Computed values

Si(nPr)Cl3 adsorbed on bare θ-TaN(0001), ending in Ta, intact molecule, surface coverage 1.12 nm^-2 / r²SCAN+rVV10 (remark: the surface is metastable, as it has a lower form; at best metastable, as a reacted form is lower in r2SCAN+rVV10) / shortest Cl_ads–Ta_surf bond distance: 2.67 angstrom / maximum change in Si–Cl bond length upon adsorption: 0.045 angstrom